formula	space group	system	functional	remark	result	observed
Sm6Os5Be7	P63/mcm	(0001)-oriented surface	r2SCAN	perhaps lowered by a distortion	surface energy 1.25 J/m^2	-
PtSi	I4/mcm	-	r2SCAN	-	volumetric mass density 9.45 g/cm3; formation energy with respect to competing phases 88 meV/atom; E_coh per atom 5.78 eV/atom; total DOS at the Fermi energy 0.15 per eV per atom	PtSi (Pnma): density = 12.4 g/cm³ (300 K)
In2Se	P-3m1	-	r2SCAN+D4	-	average volume per atom 27.0 Å³ per atom	-
Ni16Si7PoO32	P-43m	-	r2SCAN+U	-	formation energy per atom -1.92 eV/atom	-
Ca9In3O2	C2/m	-	r2SCAN	-	maximum local magnetic moment 0.11 Bohr magnetons; magnetic polarization J 0.02 T; absolute DOS spin polarization at EF 2 %	-
CaYNiGa3	I-4m2	-	r2SCAN	-	shear modulus 38 GPa; E 96 GPa	-
LiTiTa3N5	Pmm2	(010) surface	r2SCAN	-	surface energy 2.38 J/m^2	-
Ca3AuI5	P-3m1	-	r2SCAN+rVV10	-	bulk modulus 16 GPa	-
Hf3HgC2	P63/mmc	-	r2SCAN	-	bulk modulus 165 GPa	-
Ba4Zn4Ge19	I-42m	-	r2SCAN	-	volumetric mass density 5.87 g/cm3; formation energy with respect to competing phases 53 meV/atom; E_coh per atom 3.55 eV/atom; total DOS at the Fermi energy 0.04 per eV per atom	-
Mg5NiO6	Amm2	-	r2SCAN+U	-	formation energy per atom -2.66 eV/atom	-
CuZn23Mo7TcN32	Cm	NSP calculation	r2SCANh	-	calculated VBM–CBM gap 1.61 eV	-
clinoenstatite (MgSiO3)	P21/c	-	derived from a search for surface states (r2SCAN)	may differ on a face or cut of like energy	fraction of the bulk semilocal band gap retained at the surface 86 %	-
RbSi5P3	Pmmn	-	r2SCAN+rVV10	-	average volume per atom 22.6 Å³ per atom	-
TiB3O6	P63/m	-	r2SCAN	-	magnetization M 0.00 μB per atom	-
GdZr3N4	Pm-3m	(100)-oriented surface	r2SCAN	-	surface energy 1.29 J/m^2	-
Cr9Te16	P-3m1	-	r2SCAN+rVV10	-	E_exf 28.6 meV/Å²; exfoliation energy without dispersion correction 10.7 meV/Å²	-
ordered Cs0.5Na0.5Ge0.5Si2.5As3	P21/m	-	r2SCAN	-	average volume per atom 27.9 Å³ per atom	-
Cs20Li2Ag8BiTa9Te40	F222	-	r2SCAN+rVV10	-	volumetric mass density 5.40 g/cm3; formation energy with respect to competing phases 16 meV/atom; E_coh per atom 3.58 eV/atom	-
ScPt8	I4/mmm	-	r2SCAN	-	shear modulus 88 GPa; E 235 GPa	-
SnNb3O6	P63	-	r2SCAN	-	bulk modulus 92 GPa	-
Sc6Ni15Si7	R-3m	-	r2SCAN	-	formation energy per atom -0.74 eV/atom	-
KNaCaY2ZrSb2TeBr2	P4/nmm	-	LDA	-	bulk modulus 45 GPa	-
BiIn2AsS2	P3m1	-	rev-vdW-DF2	-	volumetric mass density 5.69 g/cm3; formation energy with respect to competing phases 52 meV/atom	-
KBaPt3AuTl2In2	Pm	-	PBEsol	-	formation energy per atom -0.38 eV/atom	-
Co5Si	Pmmn	(001) surface	r2SCAN	-	electron work function 4.48 eV	-
ordered Zr0.5Ti0.5N	R-3m	(10-14)-oriented surface	PBEsol	-	surface energy 1.53 J/m^2	-
CuSn2(AsO4)3	Cc	-	r2SCAN	-	average volume per atom 14.6 Å³ per atom	-
Ca11LaYPd11F72	P1	-	a learned potential, on a structure that the potential relaxed and DFT didn't	-	equilibrium volume V0 from ML force field relaxation only (no DFT relaxation) 13.89 Å³ per atom; energy of formation ΔEf from a machine-learned interatomic potential at the geometry optimized with that potential rather than DFT -2.540 eV/atom; ΔE_MLIP vs. competing phases (MLIP-relaxed, not DFT-relaxed) 30 meV/atom	-
ordered Mg0.5Zn0.5As2	F222	(101)-oriented surface	r2SCAN	-	surface energy 0.60 J/m^2	-
Tl2HfO3	Pnma	-	HSE06	-	calculated direct gap Eg^dir 1.93 eV; calculated band gap in the presence of spin-orbit coupling 1.80 eV	-
MgTa2N3	P63/mcm	-	r2SCAN	-	magnetization M 0.00 μB per atom	-